DFT results

reaction Cu(iPr-amd)* → Cu* + iPr-amd* on Al/Cu-terminated η2-CuAl(001) (axes b < c < a), iPr-amd: N,N'-diisopropylacetamidinate
functional: rev-vdW-DF2
length of the breaking Cu-N bond in the transition state: 3.22 Å
magnitude of the imaginary vibrational wavenumber at the saddle point, slab kept rigid: 41 cm^-1
q_Bader(ads) at the TS: -1.37 e
zero-point vibrational energy correction to the forward reaction barrier: -0.02 eV